compound, case, theory, remark, result
"MFM capacitor at V = 0 (film: Pca21 Hf₀.₅Zr₀.₅O₂ (001), both electrodes: Mo (110))", "8 cation layers, chemically ordered alloy, +1% biaxial epitaxial strain, body-centered cubic Mo strained into lattice match with the film, sharp-interface monodomain model, P relative to Fm-3m fluorite", RPBE on r2SCAN+rVV10 geometries, the same calculation in r2SCAN+rVV10 missed its lab check; includes any change in the interface's bonding, change in the interfacial barrier E_C − E_F on ferroelectric switching (P away from minus toward the electrode) 0.17 eV
FE Hf₀.₅Zr₀.₅O₂(001) (Pca2_1) between Si-terminated CoSi₂(001) plates with no voltage across them, "8 cation planes thick, ordered alloy, fluorite-type CoSi2 strained to fit the film, abrupt single-domain model, polarization counted from cubic fluorite, with 1/2 H added for each outermost cation at its top interface, at the bottom electrode", PBEsol on r2SCAN+rVV10 geometries, the same calculation in r2SCAN+rVV10 missed its lab check; the electrode is strained by up to 5.1%; includes any change in the interface's bonding, change in the interfacial barrier E_C − E_F on ferroelectric switching (P away from minus toward the electrode) -0.08 eV
"MFM capacitor at V = 0 (film: Pca21 HfO₂ (001), both electrodes: Cu (111))", "t_FE = 8 cation layers, Cu (fcc) strained to the FE, abrupt interfaces, single domain, P referenced to Fm-3m fluorite", r2SCAN+rVV10, this method missed its lab check; the electrode is strained by up to 5.3%; includes any change in the interface's bonding, change in the interfacial barrier E_C − E_F on ferroelectric switching (P away from minus toward the electrode) -0.60 eV; effective charge-screening length l_eff -0.044 Å
shorted capacitor of polar (Pca21) Hf0.5Zr0.5O2 (001) on Ti-ended TiN(111) and under Ta(110), "8 cation planes thick, ordered alloy, rock-salt TiN and bcc Ta strained to fit the film, abrupt single-domain model, polarization counted from cubic fluorite, at the bottom electrode", spin-polarized r2SCAN+rVV10 on geometries relaxed without spin, the same calculation in r2SCAN+rVV10 missed its lab check; includes any change in the interface's bonding, change in the interfacial barrier E_C − E_F on ferroelectric switching (P away from minus toward the electrode) 0.59 eV
orthorhombic (Pca2_1) HfO₂(001) ferroelectric capacitor with Ti-terminated TiN(111) electrodes at zero bias, "8 cation planes thick, rock-salt TiN strained to fit the film, abrupt single-domain model, polarization counted from cubic fluorite, with 1/2 O removed for each outermost cation at its top interface, at the top electrode", r2SCAN+rVV10, this method missed its lab check; electrons in the film probably pin an interface's barrier; includes any change in the interface's bonding, change in the interfacial barrier E_C − E_F on ferroelectric switching (P away from minus toward the electrode) 0.90 eV
orthorhombic (Pca2_1) ZrO₂(001) ferroelectric capacitor with N-terminated HfN(111) electrodes at zero bias, "8 cation monolayers, rocksalt HfN epitaxially strained to the ferroelectric, atomically sharp interfaces, monodomain, P referenced to the Fm-3m fluorite phase", r2SCAN+rVV10, this method missed its lab check; an electrode reconstructed; includes any change in the interface's bonding, change in the interfacial barrier E_C − E_F on ferroelectric switching (P away from minus toward the electrode) -0.06 eV; effective charge-screening length l_eff -0.005 Å
a shorted capacitor of wurtzite Zn0.67Mg0.33O (0001) between W-ended WN(0001) electrodes, "8 cation planes thick, ordered alloy with zigzag chains of the rarer cation, NiAs-type WN strained to fit the film, single domain", r2SCAN+rVV10, "this method missed its lab check; an interface reacted; carriers spilled into the film in r2SCAN+rVV10, so barriers and fields reflect a pinned band edge, not the interface; includes any change in the interface's bonding", change in the interfacial barrier E_C − E_F on ferroelectric switching (P away from minus toward the electrode) 0.12 eV; effective charge-screening length l_eff 0.006 Å
(0001)-oriented wurtzite-type AlN between Ru(0001) electrodes at zero bias, "8 cation planes thick, hcp Ru strained to fit the film, abrupt single-domain model, with 1/3 N removed for each outermost cation at its top interface, at the top electrode", r2SCAN+rVV10, this method missed its lab check; includes any change in the interface's bonding, change in the interfacial barrier E_C − E_F on ferroelectric switching (P away from minus toward the electrode) 1.95 eV; effective charge-screening length l_eff 0.066 Å